DFT results

formula, symmetry, system, theory, remark, result
K5Cl3Br2, "C2/m, monoclinic", "(100) facet, 13.3 Å slab", HSE06@PBE, -, ionization potential (IP) 7.32 eV
Zr3Sn, "Fm-3m, cubic", "neutral antisite Zr on the Sn sublattice, supercell of 32 atoms, under zirconium-rich conditions", PET-OMat-S (machine-learned potential), -, E_form 0.23 eV
GeSb2Se4, "R3m, rhombohedral", "2D slab, layer count 1", rev-vdW-DF2, doubtful, conduction band minimum below the vacuum level 4.97 eV
FeTeSe, Pmn21, "(100) surface, 3.8 Å film", DFT (PBEsol), doubtful, work function Φ 4.79 eV
PbSiGe2, "P3m1, trigonal", "neutral Pb vacancy (next to 3 Ge and 1 Si), 32-atom cell, μi = μi(pure element)", LAK, doubtful: it includes the strain energy of another functional's geometry, E_form 0.21 eV
δ′-niobium(III) nitride, -, "C at the N position, 1-in-18 replacement", DFT (PBEsol), -, substitutional energy 1.39 eV
InGaO2, -, "Cd at the In position in a sheet, 11.1% Cd-doped", PBEsol+D3(BJ), "doubtful: the moment doesn't fit the electron count, so bands are partly filled on this k-mesh", calculated maximum bandgap in the neighbourhood of the Fermi energy 0.481 eV; calculated energy gap between occupied and unoccupied states 0.000 eV
wurtzite indium mononitride, "P63mc, hexagonal", "(10-10) facet, 6.2 Å slab", PET-MAD-S 1.6 (machine-learned potential), -, specific surface energy 1.31 J/m²
BaAgCuO2, "C2/c, monoclinic", -, DFT (PBE), -, E_form -1.26 eV atom⁻¹
K4Na4AsPCl2, "Pm, monoclinic", -, WC, -, excess enthalpy over a mechanical mixture of Pmn21 K2Na2PCl and Pmn21 K2Na2AsCl 0.467 meV per atom
WSn2, "P6222, hexagonal", "(0001) facet, 12.5 Å slab", DFT (PBEsol), -, work function Φ 4.31 eV
WMoIrCoCu4, "Amm2, orthorhombic", -, DFT (PBEsol), -, E_form 0.20 eV atom⁻¹